## Pb<sub>2</sub>SSe (R-3m, No. 166), (0001) in-plane biaxial strain of +1.5%
TPSS results
mean atomic volume: 28 Å³/atom

## CuZr (Cmcm), +1.5% biaxial strain in the (100) plane
PBEsol results
density of electronic states g(E) within roughly 0.2 eV on either side of the Fermi level: 0.970 states/eV per atom
mean Fermi speed: 2.395 10⁵ m/s
elastic strain energy: 4.190 meV per atom
mean in-plane stress σ<sub>∥</sub> (positive = tensile): 2.752 GPa

## Cd<sub>5</sub>Sn (R32, No. 155), (0001) in-plane biaxial strain of -1%
PBEsol results
theoretical bandgap energy: 0.0 eV

## Mg3Cd3SeTe5 (P3m1)
LDA results
conduction-band effective mass: 0.10 m_e

## NiFe (C2/m, No. 12), uniaxially strained by +0.8% along [001]
PET-OMat-S (machine-learned potential) results
elastic strain energy: 0.482 meV per atom
uniaxial normal stress (compression negative): 1.761 GPa

## In<sub>6</sub>N<sub>5</sub>P (P3m1, No. 156), (0001) in-plane biaxial strain of +0.8%
PBEsol results
density of electronic states g(E) within roughly 0.4 eV on either side of the Fermi level: 0.067 states/eV per atom
elastic strain energy: 1.271 meV per atom
mean in-plane stress σ<sub>∥</sub> (positive = tensile): 1.652 GPa

## ZrSnTe4 (P3m1), +1.6% biaxial strain in the (0001) plane, other dimensions held
PBE+D3(BJ) results
density of electronic states g(E) within roughly 0.2 eV on either side of the Fermi level: 0.389 states/eV per atom
elastic strain energy: 4.086 meV per atom
mean in-plane stress σ<sub>∥</sub> (positive = tensile): 1.362 GPa

## Cu3Au-type Ag<sub>3</sub>Au
r2SCAN results
remark: doubtful
mean Fermi speed: 11.04 10⁵ m/s

## cubic InN, (001) in-plane biaxial strain of -3%
PET-OMAD-S+D3(BJ) (machine-learned potential) results
elastic strain energy: 12.13 meV per atom
mean in-plane stress σ<sub>∥</sub> (positive = tensile): -4.327 GPa

## NbHfSi<sub>2</sub> (Pmmn, No. 59)
PBE results
density of electronic states g(E) within roughly 0.2 eV on either side of the Fermi level: 0.418 states/eV per atom

## AuZnAl (F-43m, No. 216), in the unit cell of PtZnAl
PBEsol results
density of electronic states g(E) within roughly 0.2 eV on either side of the Fermi level: 0.325 states/eV per atom
mean Fermi speed: 12.28 10⁵ m/s

## HfZrO<sub>4</sub> (Pc, No. 7)
PBE results
shortest Zr–neighbor distance in the first coordination shell: 2.049 Å
maximum distance from Zr to its first-shell neighbors: 2.294 Å

## In<sub>3</sub>Ga<sub>4</sub>As<sub>7</sub> (R3m, No. 160)
LDA results
heat of formation: -0.2 eV atom⁻¹

## AlB<sub>2</sub>N<sub>3</sub> (P3m1, No. 156)
PBEsol results
theoretical minimum direct band gap: 4.711 eV

## Au<sub>3</sub>Sn (Fm-3m, No. 225), in the unit cell of Au<sub>3</sub>Pb
r2SCAN results
lowest zone-center optical phonon frequency (negative if imaginary): 55.76 1/cm

## In<sub>4</sub>GaAs<sub>5</sub> (I-4m2, No. 119)
LDA results
heat of formation: -0.2 eV atom⁻¹